| formula | space group | case | functional | remark | result |
|---|---|---|---|---|---|
| Sc2Ni2Si | Immm | - | DFT (PBEsol) | - | bulk modulus B_0 133 GPa |
| Sr-Ir compound Sr2Ir | - | thin film exposing the (110) face, ~8 Å thick, outermost Ir replaced by Rh | HISS | - | calculated bandgap energy 0.0 eV |
| Ga3AlPSb3 | P3m1, No. 156 | (11-20) facet, film 6.3 angstroms in thickness | HISS+SOC | - | calculated lowest direct bandgap 1.174 eV |
| Ru-Pt-Ni-Al compound RuPt2NiAl4 | I4/mmm, No. 139 | Au-for-Ni substitution (AuNi), sublattice concentration 1/4 | SOGGA | - | substitutional energy 0.7 eV |
| cadmium zinc sulfide (CdZnS2) | Pmn21, No. 31 | (100) facet, film 7.9 angstroms in thickness | HSE06 hybrid DFT | - | average nearest-neighbour interatomic distance 2.341 Å; film thickness (nucleus to nucleus) 6.490 Å; smallest interatomic separation 2.259 Å |
| RbAlO2 | I-42d | - | rMS-RPBEl | doubtful: it includes the strain energy of another functional's geometry | formation energy -2.4 eV per atom |
| calcium zirconium lead oxide (Ca2ZrPbO6) | R3, No. 146 | - | mBJ | - | calculated maximum gap around the Fermi energy 3.616 eV; calculated HOMO-LUMO gap 3.616 eV |
| Ba-Pb compound BaPb3 | R-3m, No. 166 | (0001) facet, film 22.9 angstroms in thickness | r²SCAN+rVV10 | doubtful: it includes the strain energy of another functional's geometry | surface energy per unit area 0.5 J/m² |